{"compound": "vacancy of O at the head-to-tail 90° domain wall on (011) in polar orthorhombic (Pca21) Hf0.5Zr0.5O2", "system": "a twin that exchanges b and c, by the operation (a,c,b), cations ordered in planes that alternate along a, charge 0, defect at (0.25, 0.75, 0.75) of the non-polar parent's cell, 3-fold O site, one defect per 75 Å² of wall, wall moving with oxygen staying in its cation tetrahedron", "method": "r²SCAN on r²SCAN+rVV10 geometries", "remark": "not checked against measurements", "Eb of the pristine domain wall (same wall area) [eV]": 0.054}
{"compound": "Sc substituting for Zn at the 180° domain wall on (21-30) in wurtzite ZnO", "system": "IDB*-type boundary kinked every 2½ cells, advancing by displacement of its kinks, defect in the +1 charge state, 89 Å² of wall per defect", "method": "HSE06 on r²SCAN+rVV10 geometries", "remark": "not checked against measurements", "Eb of the pristine domain wall (same wall area) [eV]": 0.486}